First-principles data

DFT (r2SCAN) predicts that PdMg4Sr [Pmma, orthorhombic] has a small-sphere absorption in water over the 400–700 nm range of 27 μm²/μm³ and a small-sphere absorption in water over the 700–1350 nm range of 4.1 μm²/μm³. DFT (r2SCAN) predicts that Ni2MgGe2 [I4/mmm, tetragonal] has a small-sphere absorption in water over the 400–700 nm range of 21 μm²/μm³ and a small-sphere absorption in water over the 700–1350 nm range of 4.9 μm²/μm³. DFT (r2SCAN) gives TcRe [P-6m2, hexagonal] a small-sphere absorption in water over the 400–700 nm range of 8.3 μm²/μm³ and a small-sphere absorption in water over the 700–1350 nm range of 3.7 μm²/μm³. DFT (r2SCAN) gives Al15Au3Cu2La5 [I4mm, tetragonal] a small-sphere absorption in water over the 400–700 nm range of 13 μm²/μm³ and a small-sphere absorption in water over the 700–1350 nm range of 4.5 μm²/μm³. DFT (r2SCAN) gives In3YSr2 [Cmmm, orthorhombic] a small-sphere absorption in water over the 400–700 nm range of 20 μm²/μm³ and a small-sphere absorption in water over the 700–1350 nm range of 6.7 μm²/μm³. DFT (r2SCAN) predicts that AgPd3Mg2 [P4/mmm, tetragonal] has a small-sphere absorption in water over the 400–700 nm range of 26 μm²/μm³ and a small-sphere absorption in water over the 700–1350 nm range of 4.7 μm²/μm³. DFT (r2SCAN) gives Pt2Ca2Sr3 [C2/m, monoclinic] a small-sphere absorption in water over the 400–700 nm range of 41 μm²/μm³ and a small-sphere absorption in water over the 700–1350 nm range of 6.3 μm²/μm³. DFT (r2SCAN) predicts that CuZr2Sc [P4mm, tetragonal] has a small-sphere absorption in water over the 400–700 nm range of 17 μm²/μm³ and a small-sphere absorption in water over the 700–1350 nm range of 4.5 μm²/μm³. DFT (r2SCAN) predicts that Sn2InAuBa [Imm2, orthorhombic] has a small-sphere absorption in water over the 400–700 nm range of 14 μm²/μm³ and a small-sphere absorption in water over the 700–1350 nm range of 5.4 μm²/μm³. DFT (r2SCAN) predicts that Pd5La3Ge [Imma, orthorhombic] has a small-sphere absorption in water over the 400–700 nm range of 17 μm²/μm³ and a small-sphere absorption in water over the 700–1350 nm range of 6.1 μm²/μm³. DFT (r2SCAN) predicts that Sc4IrAu2 [R-3m] has a small-sphere absorption in water over the 400–700 nm range of 22 μm²/μm³ and a small-sphere absorption in water over the 700–1350 nm range of 5.5 μm²/μm³. DFT (r2SCAN) predicts that Re5Pr12C15 [P-62m, hexagonal] has a small-sphere absorption in water over the 400–700 nm range of 12 μm²/μm³ and a small-sphere absorption in water over the 700–1350 nm range of 3.6 μm²/μm³.